1. single Re atom on Se-deficient freestanding monolayer 1T-PtSe2, one Se atom removed from the top surface, where it lands from below: r2SCAN+rVV10 atoms-in-molecules (AIM) charge on Re 0.93 e, Hirshfeld moment on Re 1.06 μ_B, M_tot 1 μ_B, shortest Re–Pt interatomic distance 2.38 Å, shortest Re–Se interatomic distance 2.46 Å
2. one Re atom on suspended single-layer 1H-MoS2 with two vertically aligned S vacancies, one per face, where it lands: r2SCAN+rVV10 atoms-in-molecules (AIM) charge on Re -0.02 e, Hirshfeld moment on Re 0.60 μ_B, M_tot 1 μ_B, shortest Re–Mo interatomic distance 2.36 Å, shortest Re–S interatomic distance 2.60 Å